First-principles data

According to PBEsol, the (10-10) surface of RhB (space group P63/mmc) (8.7 Å film) has an average nearest-neighbor distance ⟨d_NN⟩ of 2.081 Å, a separation of the film's two opposite outermost atomic planes of 7.585 Å and a shortest nearest-neighbor distance of 1.957 Å.

According to LDA, the (001) surface of PdAs2 (space group C2/c) (8.0 Å film) has an average nearest-neighbor distance ⟨d_NN⟩ of 2.429 Å, a separation of the film's two opposite outermost atomic planes of 6.334 Å and a shortest nearest-neighbor distance of 2.377 Å.

According to PBE, the (0 0 1) surface of alpha-cristobalite-like CO2 (space group P41212) (7.1 Å film) has an average nearest-neighbor distance ⟨d_NN⟩ of 1.324 Å, a separation of the film's two opposite outermost atomic planes of 7.184 Å and a shortest nearest-neighbor distance of 1.185 Å.

According to PBE, the (11-20) surface of CdHgS2 (space group R3m) (6.3 Å film) has an average nearest-neighbor distance ⟨d_NN⟩ of 2.510 Å, a separation of the film's two opposite outermost atomic planes of 4.532 Å and a shortest nearest-neighbor distance of 2.481 Å.

At the r²SCAN level, the (1 1 0) surface of Mo2W (space group I4/mmm) (4.4 Å film) shows an average nearest-neighbor distance ⟨d_NN⟩ of 2.563 Å, a separation of the film's two opposite outermost atomic planes of 2.049 Å and a shortest nearest-neighbor distance of 2.563 Å.

According to PBEsol, the (1 1 0) surface of NbTiHfN3 (space group I4mm) (6.6 Å film) has an average nearest-neighbor distance ⟨d_NN⟩ of 2.092 Å, a separation of the film's two opposite outermost atomic planes of 4.643 Å and a shortest nearest-neighbor distance of 1.983 Å.

At the PBEsol level, the (0 0 1) surface of rock-salt LiF (4.0 Å film) shows an average nearest-neighbor distance ⟨d_NN⟩ of 1.977 Å, a separation of the film's two opposite outermost atomic planes of 2.054 Å and a shortest nearest-neighbor distance of 1.977 Å.

At the PBE+D3(BJ) level, a free-standing 2D crystal of ordered W0.5Mo0.5Se2 (space group Cm) (2 layers) shows an average nearest-neighbor distance ⟨d_NN⟩ of 2.530 Å, a thickness d from the bottommost to the topmost atom of 9.737 Å and a mean layer spacing of 6.378 Å.

At the rev-vdW-DF2 level, a (100) film of GeTe (about 12 Å thick, with Pb for the outermost Ge) shows an average nearest-neighbor distance ⟨d_NN⟩ of 2.966 Å, a thickness d from the bottommost to the topmost atom of 9.473 Å and a substituent–host nearest-neighbor distance in the film of 3.032 Å.

According to PBE, the (0001) surface of hexagonal close-packed Ni (8.2 Å film) has an average nearest-neighbor distance ⟨d_NN⟩ of 2.473 Å, a separation of the film's two opposite outermost atomic planes of 6.074 Å and a shortest nearest-neighbor distance of 2.473 Å.

According to PBEsol, the (001) surface of ZnWO4 (space group P2/c) (4.9 Å film) has an average nearest-neighbor distance ⟨d_NN⟩ of 1.807 Å, a separation of the film's two opposite outermost atomic planes of 4.210 Å and a shortest nearest-neighbor distance of 1.785 Å.

At the PBEsol level, the (0 0 1) surface of Au2Cu (space group C2/c) (6.8 Å film) shows an average nearest-neighbor distance ⟨d_NN⟩ of 2.700 Å, a separation of the film's two opposite outermost atomic planes of 4.646 Å and a shortest nearest-neighbor distance of 2.666 Å.

According to PBE, the (11-20) surface of AlB2-type LuSi2 (4.1 Å film) has an average nearest-neighbor distance ⟨d_NN⟩ of 2.620 Å, a separation of the film's two opposite outermost atomic planes of 2.209 Å and a shortest nearest-neighbor distance of 2.441 Å.

At the PBE level, the (1 0 0) surface of rutile-type SiO2 (16.9 Å film) shows an average nearest-neighbor distance ⟨d_NN⟩ of 1.760 Å, a separation of the film's two opposite outermost atomic planes of 16.63 Å and a shortest nearest-neighbor distance of 1.700 Å.

At the PBE+D3(BJ) level, a sheet of InGaS2 (space group R3m) (3 layers) shows an average nearest-neighbor distance ⟨d_NN⟩ of 2.446 Å, a thickness d from the bottommost to the topmost atom of 20.70 Å and a mean layer spacing of 7.881 Å.

According to r²SCAN+D3(BJ), a free-standing 2D crystal of SnSSe (space group Cm) (1 layer) has an average nearest-neighbor distance ⟨d_NN⟩ of 2.615 Å, a thickness d from the bottommost to the topmost atom of 3.270 Å, a length of lattice vector a of 3.741 Å and a b lattice parameter of 19.39 Å.

At the PBE level, the (0 1 0) surface of CuCoSi2 (space group Pmn21) (10.4 Å film) shows an average nearest-neighbor distance ⟨d_NN⟩ of 2.311 Å, a separation of the film's two opposite outermost atomic planes of 9.198 Å and a shortest nearest-neighbor distance of 2.248 Å.

According to PBE+D3(BJ), a free-standing 2D crystal of InTe (space group R3m) (2 layers) has an average nearest-neighbor distance ⟨d_NN⟩ of 2.825 Å, a thickness d from the bottommost to the topmost atom of 14.29 Å and a mean layer spacing of 8.701 Å.

At the PBEsol level, the (1 0 0) surface of Ta2CN (space group Imm2) (4.5 Å film) shows an average nearest-neighbor distance ⟨d_NN⟩ of 2.082 Å, a separation of the film's two opposite outermost atomic planes of 2.802 Å and a shortest nearest-neighbor distance of 2.011 Å.

According to PBEsol, the (110) surface of Ta2O5 (space group Cmmm) (11.1 Å film) has an average nearest-neighbor distance ⟨d_NN⟩ of 1.906 Å, a separation of the film's two opposite outermost atomic planes of 9.576 Å and a shortest nearest-neighbor distance of 1.836 Å.

According to PBEsol, the (11-20) surface of ZnCd2STe2 (space group P3m1) (8.6 Å film) has an average nearest-neighbor distance ⟨d_NN⟩ of 2.539 Å, a separation of the film's two opposite outermost atomic planes of 7.493 Å and a shortest nearest-neighbor distance of 2.457 Å.

At the PBE level, the (1 0 0) surface of BiIn (space group P4/nmm) (5.0 Å film) shows an average nearest-neighbor distance ⟨d_NN⟩ of 3.237 Å, a separation of the film's two opposite outermost atomic planes of 2.831 Å and a shortest nearest-neighbor distance of 3.226 Å.

According to r²SCAN+D3(BJ), a free-standing 2D crystal of rhombohedral WS2 (2 layers) has an average nearest-neighbor distance ⟨d_NN⟩ of 2.406 Å, a thickness d from the bottommost to the topmost atom of 9.346 Å and a mean layer spacing of 6.223 Å.

According to PBEsol, the (1 1 0) surface of NaCl-type NaI (11.3 Å film) has an average nearest-neighbor distance ⟨d_NN⟩ of 3.128 Å, a separation of the film's two opposite outermost atomic planes of 9.167 Å and a shortest nearest-neighbor distance of 3.069 Å.

According to r²SCAN+D3(BJ), a free-standing 2D crystal of YCl (space group R-3m) (1 layer) has an average nearest-neighbor distance ⟨d_NN⟩ of 2.768 Å, a thickness d from the bottommost to the topmost atom of 6.332 Å and a length of lattice vector a of 3.727 Å.

At the PBEsol level, the (11-20) surface of Zr2Hf2CN3 (space group R3m) (6.4 Å film) shows an average nearest-neighbor distance ⟨d_NN⟩ of 2.143 Å, a separation of the film's two opposite outermost atomic planes of 4.830 Å and a shortest nearest-neighbor distance of 2.107 Å.

At the PBE level, the (1 1 0) surface of NbTiSi4 (space group F222) (8.4 Å film) shows an average nearest-neighbor distance ⟨d_NN⟩ of 2.515 Å, a separation of the film's two opposite outermost atomic planes of 7.742 Å and a shortest nearest-neighbor distance of 2.454 Å.

According to PBEsol, the (1 1 0) surface of carobbiite (KF) (11.3 Å film) has an average nearest-neighbor distance ⟨d_NN⟩ of 2.570 Å, a separation of the film's two opposite outermost atomic planes of 9.220 Å and a shortest nearest-neighbor distance of 2.543 Å.

At the PBEsol level, a slab model of the (100) surface of AgThPO (about 8 Å thick (on the ordered crystal's own axes), with Sn for the outermost Th) shows an average nearest-neighbor distance ⟨d_NN⟩ of 2.318 Å, a thickness d from the bottommost to the topmost atom of 5.979 Å and a substituent–host nearest-neighbor distance in the film of 2.219 Å.

At the PBEsol level, the (010) surface of Co2Ge (space group Pnma) (3.8 Å film) shows an average nearest-neighbor distance ⟨d_NN⟩ of 2.421 Å, a separation of the film's two opposite outermost atomic planes of 2.651 Å and a shortest nearest-neighbor distance of 2.415 Å.

According to PBE, the (0 0 1) surface of rock-salt TaC (space group Fm-3m) (4.5 Å film) has an average nearest-neighbor distance ⟨d_NN⟩ of 2.158 Å, a separation of the film's two opposite outermost atomic planes of 2.288 Å and a shortest nearest-neighbor distance of 2.158 Å.

At the rev-vdW-DF2 level, a free-standing 2D crystal of ordered WS1.5Se0.5 (space group P2/m) (2 layers) shows an average nearest-neighbor distance ⟨d_NN⟩ of 2.434 Å, a thickness d from the bottommost to the topmost atom of 9.649 Å and a mean layer spacing of 6.235 Å.